{"formula": "Rh5Zn2In33Ga4", "sg": "P4", "xc": "r²SCAN", "volume [Å³/atom]": 23.1}